Formula  Symmetry  Case  Functional  E_vac − EF [eV]
B2 YRh  Pm-3m  (221) surface  r²SCAN  3.10
Ca2Cu2Ga  Immm  (310) surface  r²SCAN  3.28
V6O13  C2/m  (001) surface  r²SCAN  5.24
AgCu₂O₄(1 1 1̄) surface  No. 14  -  r²SCAN  5.96